Computed values

* ordered Mg0.5Hg0.5Se (P1), neutral Se vacancy (site 2 of 4), relative to the pure elements, supercell of 32 atoms: DFT-PBEsol energy of formation 1.5 eV
* Sc2HfZn6 (P6/mmm), neutral Hf-on-Sc antisite, 27-atom cell, from the pure elements: AM05 (remark: doubtful: it includes the strain energy of another functional's geometry) energy of formation 0.4 eV
* Ag3SeF2 (Immm), neutral Se vacancy, 30-atom cell, from the pure elements: DFT-r2SCAN energy of formation 0.9 eV
* Fe4La3CaO12 (Pm), neutral O vacancy (site 2 of 8), relative to the pure elements, supercell of 40 atoms: DFT-r2SCAN energy of formation 3.5 eV
* Zn4Y3Mg (R-3m), neutral Y antisite on the Zn site (14-fold site), relative to the pure elements, supercell of 32 atoms: DFT-HSE06 (remark: doubtful: it includes the strain energy of another functional's geometry) energy of formation 2.1 eV
* Co3Fe (P4/nmm), neutral Fe vacancy, supercell of 32 atoms, under iron-rich conditions: r2SCAN+rVV10 energy of formation 2.6 eV
* Bi3Se3O (P6_3/m), neutral Se vacancy, relative to the pure elements, supercell of 28 atoms: vdW-DF3-opt2 (remark: doubtful: it includes the strain energy of another functional's geometry) energy of formation 1.5 eV
* InZnSc6 (P4/mmm), neutral Sc vacancy (next to 4 In and 8 Sc), relative to the pure elements, supercell of 32 atoms: GAM (remark: doubtful: it includes the strain energy of another functional's geometry) energy of formation 2.5 eV
* InSbGeTe4 (R3m), neutral Sb antisite on the Te site (next to 3 Ge and 3 Sb), relative to the pure elements, supercell of 28 atoms: DFT-HSE06 (remark: doubtful: it includes the strain energy of another functional's geometry) energy of formation 0.9 eV
* Nb5Ge2Sb (I4/mcm), neutral Nb vacancy (4-fold site), relative to the pure elements, supercell of 32 atoms: DFT-HSE06 (remark: doubtful: it includes the strain energy of another functional's geometry) energy of formation 1.9 eV
* Ba2IrAgC (P4/mmm), neutral C vacancy, 30-atom cell, from the pure elements: DFT-HSE06 (remark: doubtful: it includes the strain energy of another functional's geometry) energy of formation 1.0 eV
* Sn2NbS6, neutral Nb vacancy in a sheet, relative to the pure elements, supercell of 36 atoms: SOGGA (remark: doubtful: it includes the strain energy of another functional's geometry) energy of formation 7.4 eV
* In3BiTe6, neutral In vacancy (5-fold site) in a sheet, relative to the pure elements, supercell of 40 atoms: DFT (LDA) (remark: doubtful: it includes the strain energy of another functional's geometry) energy of formation 1.7 eV
* Ge6STe5 (Pm), neutral Ge vacancy (site 3 of 6), 24-atom cell, from the pure elements: DFT-HSE06 (remark: doubtful: it includes the strain energy of another functional's geometry) energy of formation 1.1 eV
* Al3Pd4La2Si (P-4m2), neutral Pd vacancy (site 1 of 3), relative to the pure elements, supercell of 30 atoms: DFT-HSE06 (remark: doubtful: it includes the strain energy of another functional's geometry) energy of formation 2.2 eV
* Ti5NaSe8 (C2/m), neutral Na self-interstitial, relative to the pure elements, supercell of 28 atoms: DFT-r2SCAN energy of formation -0.5 eV